Calculated properties

glassy In2O3, O atom (neighbours In at 2.07 Å (which has 5 O), In at 2.12 Å (6 O), In at 2.15 Å (6 O); 2.21 Å from the defect) at an O vacancy (charge +2; the missing O was bonded to 3 In; nearest metals In at 2.0 Å, In at 2.1 Å, In at 2.2 Å, In at 3.4 Å and In at 3.6 Å), 1 eV broadening, energy scale calibrated to ZnO's measured peak | r2SCAN with a full core hole (remark: such values missed their lab check; a learned potential made the glass) | E_onset (O K-edge, σ = 0.25 Mb) 531.42 eV | center of gravity of the O K-edge absorption from 528 to 548 eV 537.86 eV | location of the 1st of 2 maxima in the O K-edge absorption cross-section 533.2 eV | O K-edge absorption peak energy (2nd of 2 peaks) 536.5 eV
gas-phase silylation Ti(N(CH3)2)2Cl2 + Si2H6 → Ti(N(CH3)2)2(SiH3)Cl + SiH3Cl | PBE0-D3(BJ)//ωB97X-D3(BJ) (remark: not checked against measurements) | Δ‡H at 298 K (singlet PES, referenced to separated reactants) 150.8 kJ mol⁻¹
amorphous In-Ga-Zn-O (In:Ga:Zn = 1:1:2), Ga atom (with a share of the trapped electrons; neighbours O at 1.84, 1.98 and 1.98 Å; nearest metal Ga at 2.48 Å; 1.42 Å from the defect) at an O vacancy with one H 2.1 Å away (charge -1; as H on metal; the missing O was bonded to 2 Ga and 1 Zn; the metals nearest to the vacant site are Ga at 1.4 Å, Ga at 1.4 Å, Zn at 2.1 Å, In at 3.1 Å and Zn at 3.1 Å) | HSE06 ΔSCF on r2SCAN geometries (remark: not checked against measurements; a learned potential made the glass; metals trap two of the electrons, and in HSE06 such forms are almost never as stable as charge +1; without the cell's charged background, about 0.2 eV higher per unit of positive charge) | gallium 2p core-level binding energy minus its mean value in the film without defects -0.25 eV
p(2×2)-O on Ru(0001) at a quarter monolayer in hcp hollows, band of the torsion of CH3 bonded to N (3 modes per cell) at the reacting site after the step Hf(NMe2)4 → Hf(NMe2)3* + NMe2*, 1.0 nm² cell | r2SCAN+rVV10 (remark: such values missed their lab check in r2SCAN+rVV10; the product may have lower forms) | intensity-weighted mean harmonic frequency 330 cm^-1 | harmonic wavenumber after deuteration (H → D) 284 cm^-1
Ba,Nb-codoped polar orthorhombic ZrO2 (Pca2₁) with 3.12% Ba and 6.25% Nb on the cation sites, stress-free, one quasi-random Zr29Nb2BaO64 cell, lowest unconstrained path found for polarization reversal in 32 formula units | r2SCAN+rVV10 | transition-state volume per cation 34.49 Å3 | computed E_gap (at the transition state) 3.69 eV
a 5-atom Ni cluster on α-cristobalite SiO2(101) with 2.4 OSiMe3 and 2.4 OH per nm², lowest form found, unreacted with the surface | r2SCAN+rVV10 (remark: this method missed its lab check; may include a change of the surface itself; an atom lies within the surface; rests on an intact structure that is metastable against reacting with the surface) | excess energy per atom relative to the bulk metal 2.21 eV | E_b/n relative to isolated gas-phase atoms (positive = bound) 2.64 eV | fragmentation energy into adsorbed clusters of 3 and 2 atoms 2.37 eV
gaseous TiCl3(Me-amd), name: trichloro(N,N'-dimethylacetamidinato)titanium | G0W0@ωB97X-D3(BJ)//ωB97X-D3(BJ) (remark: not checked against measurements) | IE of occupied level 1, numbered from the top with degenerate levels merged 9.1 eV | IE of occupied level 2, numbered from the top with degenerate levels merged 10.6 eV | IE of occupied level 3, numbered from the top with degenerate levels merged 10.9 eV | IE of occupied level 4, numbered from the top with degenerate levels merged 11.2 eV | IE of occupied level 5, numbered from the top with degenerate levels merged 11.9 eV | IE of occupied level 6, numbered from the top with degenerate levels merged 12.1 eV
4H-SiC in P63mc, F on C's site next to Sc on Si's site, 4H polytype, charge +1, spin 1/2, on the hexagonal site of C and the quasi-cubic site of Si, about Cs symmetry, nucleus: Sc with 4 C at 2.08 to 2.94 Å and 1 F at 2.12 Å, part of the defect, 3.0 Å from the atom with the most spin | r2SCAN on HSE06 geometries | spin density integrated over the atom's Voronoi cell 0.098 electrons
gaseous [LiF]2, name: lithium fluoride dimer | binary-encounter-Bethe (BEB) theory on G0W0 levels//ωB97X-D3(BJ) (remark: this method missed its lab check) | peak total electron-impact ionisation cross-section 5.45 Å²
an N dangling bond (backed by three Ga) near the interface of HfO2 on GaN(0001), 1.2 Å into the GaN from interface 2, the N face, (000-1), of GaN against HfO2, total charge +1, reaction: among the atoms of N-H + H on an anion, a step that breaks N-H and O-H and forms N-H and O-H | HSE (remark: one path at one site in one model; not checked against measurements) | ΔE of the initial state vs. lone neutral DB, free H2 and one hole at E_VBM(GaN) -4.08 eV | energy of the final configuration relative to an isolated uncharged dangling bond, H2 in vacuum and a hole at the valence-band maximum of GaN -4.08 eV
AlN, B_Al-N_i complex, charge 0, spin 1/2, about Cs symmetry, nucleus: N with 1 B at 1.64 Å and 3 Al at 1.91 to 1.95 Å, 2.59 Å from the atom with the most spin, mean of 2 alike | PBEsol on HSE06 geometries | isotropic part of the nitrogen-14 hyperfine tensor 6.52 MHz | nitrogen-14 anisotropic hyperfine parameter (A∥ − a)/2 1.49 MHz | e²Qq/h (¹⁴N) 1.38 MHz | spin density integrated over the atom's Voronoi cell 0.028 electrons
zircon-type HfSiO4, Pb_Hf | G0W0@r2SCAN + r2SCAN relaxation energies (remark: spin-orbit coupling matters here, and is left out; may be too deep; a charge may not be stable; the host's gap may be too narrow; not converged with the cell's size; not checked against measurements) | acceptor ionization energy (0/-) 3.77 eV | double acceptor level (-/2-) above E_v 3.81 eV